Simulation summary

Within HSE06, LiY3S4 [Pm-3m] is found to have a calculated energy gap of 0.0 eV.